First-principles data

bismuth disulfide (BiS₂) (C2/m) ((001) in-plane biaxial strain of -2%) was studied in PBE+D3, where its calculated minimum direct band gap equals 1.208 eV.

A two-dimensional structure of MoSeTe (biaxial strain ε_∥ = +1.5%) was studied in Stillinger-Weber (force field) (remark: without LO-TO splitting), where its highest phonon wavenumber at q = 0 (without LO–TO splitting) equals 379 1/cm.

AlGaO3 (R3c) (+2.4% biaxial strain in the (0001) plane) was studied in DFT (LDA), where its out-of-plane strain ε_⊥ for the (0001) orientation equals -1.519 %.

AuI (P42/ncm) (+1.5% biaxial strain in the (001) plane) was studied in PBE+D3(BJ), where its out-of-plane strain ε_⊥ for the (001) orientation equals -1.567 %.

Within DFT (PBE), Li₃NbS₂Te₂ (Cmm2) is found to have an atomic volume of 26.8 A^3/atom.

cubic perovskite CsCaBr3 (Pm-3m) was studied in DFT (PBEsol), where its reciprocal of the direction-averaged inverse hole effective mass equals 1.276 mₑ.

YAlN₂ (R3m) was studied in MS2, where its reciprocal of the direction-averaged inverse hole effective mass equals 2.466 mₑ.

Within DFT (PBE), CaNiAl9 (P63/mmc) is found to have a maximum local spin moment of 0.000 Bohr magnetons.